Computed values

- Ca$_5$LaAg$_6$ [#65]: r²SCAN nearest neighbours (Ca–Ag) 3.18 Å, nearest neighbours (La–Ag) 3.20 Å
- WMnAl$_2$ [#99]: r²SCAN nearest neighbours (Mn–Al) 2.51 Å, nearest neighbours (W–Mn) 2.57 Å, nearest neighbours (W–Al) 2.67 Å
- Na2PbHgCl6 [R3]: r2SCAN+rVV10 nearest neighbours (Hg–Cl) 2.63 Å, nearest neighbours (Na–Cl) 2.71 Å, nearest neighbours (Pb–Cl) 2.82 Å
- Tl$_2$AcPu$_3$O$_{12}$ [#166]: r²SCAN nearest neighbours (Pu–O) 1.84 Å, nearest neighbours (Tl–O) 2.68 Å, nearest neighbours (Ac–O) 2.72 Å